DFT results

diamond cubic silicon (space group Fd-3m, #227), substitutional Br atom (Br_Si), charge +1, defect conc. 1E20 cm-3, w/o free-carrier scattering by r2SCAN + T-matrix and Boltzmann transport (remark: this method missed its lab check on dopants that give free carriers; rough, as its electronic state depends on the k-points) -> lattice thermal conductivity κ_L at 300 K in the mass-only approximation for defect scattering 97.9 W/m·K, phonon thermal conductivity at 300 K with defect-induced force-constant changes but no mass difference 75.1 W/m·K